Crystal, Space group, Case, Functional, Remark, Result
dissociation of adsorbed CH2C(CH2)CH2O into adsorbed CH2C(CH2)CHO and H on Ru(0001), -, -, rev-vdW-DF2, not checked against measurements, reaction energy with each species adsorbed separately -0.38 eV
alpha-aluminum(III) oxide, No. 167, zirconium at the aluminum position, hybrid DFT (HSE06), a charge may not be stable; this method missed its lab check, lowest stable net charge -2 e
"H-terminated Si(001)-(2×1) apart from the reaction site, with one As atom in the nearest equivalent top-layer site not bonded to the reaction site", -, "reaction Cl* + H* → HCl(g) (recombinative desorption) at neighbouring atoms of two dimers in one row (Si-Cl and Si-H), no H on As, 2.36 nm² cell", transition-state theory on r2SCAN+rVV10, this method missed its lab check on barriers; the products lie above the transition state, log10 k (k in s⁻¹) at 400 °C -8.1; log10 k (k in s⁻¹) at 600 °C -3.0; log10 k (k in s⁻¹) at 800 °C 0.1; log10 k (k in s⁻¹) at 1000 °C 2.3
gaseous MoOCl3⁺, -, "singlet, cation of: trichlorooxomolybdenum", ωB97X-D3(BJ), -, Hirshfeld charge on Mo 0.94 e; Hirshfeld charge on O -0.15 e; Hirshfeld charge on each Cl atom 0.07 e
non-crystalline In–Ga–Zn oxide with [In]:[Ga]:[Zn] = 1:3:2, -, "Zn atom (neighbours O at 1.88, 1.94, 1.95 and 2.36 Å; nearest metal Ga at 2.96 Å; 4.4 Å from the defect) at an O vacancy (charge +1; the missing O was bonded to 3 Ga; nearest metals Ga at 1.9 Å, Ga at 1.9 Å, Ga at 2.1 Å, Ga at 3.5 Å and Ga at 3.6 Å)", LAK on r2SCAN geometries, not checked against measurements; a learned potential made the glass; the isotropic part lacks core polarization; this form is never the stable one in HSE06, isotropic ⁶⁷Zn hyperfine coupling constant 17.9 MHz; ⁶⁷Zn hyperfine coupling Axx (smallest-magnitude principal value) 16.9 MHz; principal ⁶⁷Zn HFCC (middle in magnitude) 17.7 MHz; largest-magnitude principal value of the ⁶⁷Zn hyperfine tensor 19.1 MHz
hafnium zirconate, No. 7, "aluminum at the hafnium position, polar orthorhombic phase, Hf and Zr in alternate (001) planes, charge 0, spin 1/2, about C1 symmetry, nucleus: Hf with 7 O at 2.04 to 2.27 Å, 3.73 Å from the atom with the most spin", hybrid DFT (HSE06), "a lower, rearranged state exists; the isotropic part lacks core polarization", Hf-177 isotropic HFCC -3.89 MHz; ¹⁷⁷Hf dipolar HFC A_dip (A∥ = A_iso + 2A_dip) 0.12 MHz
a-In-Ga-O (cation ratio In:Ga = 1:1), -, "In atom (bonded to 6 O at 2.13 to 2.42 Å), defect-free, quenched sample 3", DFT (r2SCAN), "such values missed their lab check, which had only other elements; a learned potential made the glass", ¹¹⁵In NQCC (C_Q) 149 MHz; quadrupolar asymmetry parameter ηQ 0.89
the gas-phase reaction SiF3(OiPr) → SiF3(OH) + propene, -, -, PBE0-D3(BJ), -, "size of the imaginary frequency along the reaction coordinate at the transition state 1202 cm-1; dTS(C-H), breaking bond 1.233 Å; dTS(O-C), breaking bond 2.193 Å; O···H separation in the TS structure for the nascent bond 1.478 Å"